DFT results

Compound & Symmetry & Theory & Result \\
\hline
Pt4Mn & I4/m, tetragonal & r²SCAN & crystal density 18.35 g/cm³; energy relative to the most stable decomposition products 68 meV per atom; cohesive energy (E_coh) 5.54 eV per atom; density of states at the Fermi energy 1.09 per eV per atom \\
Cu4Ru4Ti7 & I4/mmm, tetragonal & PBE & crystal density 7.67 g/cm³; energy relative to the most stable decomposition products 4 meV per atom; cohesive energy (E_coh) 5.67 eV per atom; density of states at the Fermi energy 0.44 per eV per atom \\
Sr6N3Br2F & P-3m1, trigonal & r²SCAN & crystal density 4.58 g/cm³; energy relative to the most stable decomposition products 6 meV per atom; cohesive energy (E_coh) 4.09 eV per atom \\
Zn2PtLa6 & P-62m, hexagonal & PBEsol & crystal density 7.75 g/cm³; density of states at the Fermi energy 1.05 per eV per atom \\